amorphous Si83La17 oxide by r2SCAN with HSE06's shift (remark: a learned potential made the glass) → refractive index n at λ = 633 nm 1.577